DFT results

Q: What does r2SCAN+rVV10 give for Pt2InBi (P-6m2)?
A: The shear modulus is 41 GPa and the elastic modulus is 111 GPa.

Q: What does r2SCAN+rVV10 give for hexagonal As2 Hf3 Ru3 Te1 (P-62m, #189)?
A: The shear modulus is 87 GPa and the elastic modulus is 229 GPa.